formula & system & theory & remark & enthalpy of reaction at 298 K [eV] \\
\hline
reaction 1/2 [IrCl3]2(g) + 3/4 Si2H6(g) → Ir(s) + 3/2 SiCl2(g) + 9/4 H2(g) & - & ωB97M-V with measured sublimation enthalpies & this method missed its lab check & -2.85 \\
reaction Ru(acac)2(CO)2(g) + 9 O2(g) → Ru(s) + 12 CO2(g) + 7 H2(g) & acac: acetylacetonate & ωB97M-V with measured sublimation enthalpies & this method missed its lab check & -36.69 \\
conversion of one MoBr$_{4}$(g) with 2 CH$_{3}$CH(CH$_{3}$)OH(g) to Mo(s), releasing 2 CH$_{3}$C(CH$_{3}$)O(g) and 4 HBr(g) & - & CCSD(T) with measured sublimation enthalpies & - & 1.07 \\
the reaction Rh(EtCp)(CO)2(g) + 41/2 O3(g) → Rh(s) + 9 CO2(g) + 41/2 O2(g) + 9/2 H2O(g) & - & CCSD(T) with measured sublimation enthalpies & - & -76.35 \\